Calculated properties

compound  symmetry  theory  formation energy [eV per atom]  experiment
NiCoO(PO$_{4}$)  C2/c  DFT (r2SCAN)  -1.75  -
RbMnFeS3  C2221  DFT (r2SCAN)  -1.02  -
gamma-MgH$_{2}$  Pbcn  DFT (r2SCAN)  -0.26  MgH2 (rutile, P42/mnm): formation enthalpy -75.3 kJ/mol
Ba$_{2}$PbBi$_{3}$Sb$_{2}$ (barium lead bismuth antimonide)  Cmmm  optB86b-vdW  -0.52  -
BaAg$_{2}$SnTe$_{4}$ (barium silver tin telluride)  I222  HSEsol  -0.65  -
Ba2BeAs2  Pnnm  DFT (r2SCAN)  -1.04  -
RbBa5Sn2Bi  Amm2  r2SCAN+rVV10  -0.74  -
Ir$_{5}$Pd$_{2}$P$_{3}$ (iridium palladium phosphide)  Cmcm  DFT (r2SCAN)  -0.46  -
Ag$_{2}$SnTe$_{3}$ (silver tin telluride)  Cc  hybrid DFT (HSE06)  -0.22  -
NaBiTc$_{2}$O$_{6}$ (sodium bismuth technetium oxide)  R3  hybrid DFT (HSE06)  -1.49  -
LuAcS$_{3}$ (lutetium actinium sulfide)  Pnma  DFT (r2SCAN)  -2.45  -
CoBO$_{3}$  P6$_{3}$/m  r2SCAN+U  -1.80  -
NaMn2CuP2  P4/nmm  DFT (r2SCAN)  -0.53  -
TaCo$_{3}$B$_{2}$ (tantalum cobalt boride)  R$\bar{3}$m  DFT (r2SCAN)  -0.40  -
Li3Ga  Fm-3m  DFT (PBE)  -0.22  -
RhO(OH)  Pmn2$_{1}$  DFT (r2SCAN)  -1.02  -
La$_{2}$CuMnO$_{6}$ (lanthanum copper manganese oxide)  I4/m  DFT (r2SCAN)  -2.70  -
OsBr$_{2}$Cl$_{2}$  P$\bar{3}$1m  DFT (r2SCAN)  -0.39  -
CsCl-type NiSi  -  DFT (PBE)  -0.28  NiSi (Pnma): formation enthalpy -85.3 kJ/mol (298 K)
benitoite-type KCaP$_{3}$O$_{9}$  -  DFT (r2SCAN)  -2.63  -
intermetallic Mn$_{2}$PdSn  F$\bar{4}$3m  DFT (PBE)  -0.08  -
LuAlO$_{3}$ (lutetium aluminum oxide)  R$\bar{3}$  DFT (PBEsol)  -3.35  -
Cs$_{2}$FeF$_{4}$ (cesium iron fluoride)  I4/mmm  r2SCAN+U  -2.83  -
intermetallic GdZnAl  P6$_{3}$mc  DFT (r2SCAN)  -0.48  -